First-principles data

compound; case; theory; remark; result
non-crystalline InGaZnO4 formed by cooling at 270 kelvin per picosecond; "O atom (bonded to 1 In and 3 Zn; 3.26 Å from the defect) at an O vacancy (charge +2; the missing O was bonded to 1 In, 1 Ga and 2 Zn; nearest metals In at 2.4 Å, Zn at 2.4 Å, Ga at 2.6 Å, Zn at 3.0 Å and Zn at 3.2 Å)"; r²SCAN; "not checked against measurements; a learned potential made the glass; without the cell's charged background, about 0.2 eV higher per unit of positive charge; with the core hole its sign may differ"; "initial-state O 1s binding-energy shift (relative to its element's mean in the defect-free film) 0.06 eV; initial-state O 1s binding-energy shift (relative to the same atom without the defect) -0.25 eV"
amorphous Ga2O3; "Ga atom (bonded to 5 O; 3.06 Å from the defect) at interstitial H (charge +1; as a hydroxyl; nearest metals Ga at 2.5 Å, Ga at 2.7 Å, Ga at 2.8 Å, Ga at 2.8 Å and Ga at 2.8 Å)"; r²SCAN; "not checked against measurements; a learned potential made the glass; without the cell's charged background, about 0.2 eV higher per unit of positive charge; with the core hole its sign may differ"; "initial-state Ga 1s binding-energy shift (relative to its element's mean in the defect-free film) 0.04 eV; initial-state Ga 1s binding-energy shift (relative to the same atom without the defect) 0.17 eV"